DFT results

Q: What does ωB97X-D3(BJ) give for the gas-phase ligand exchange PtH3F3 + SiH4 → PtH4F2 + SiH3F (remark: a species has a lower, rearranged form)?
A: The R_Pt–F (reacting bond in reactant 1) is 1.92 Å, the Mayer bond order of the reacting Pt-F bond in the first reactant is 0.74 and the net charge on the Pt atom in reactant 1 by Hirshfeld partitioning is 0.66 e.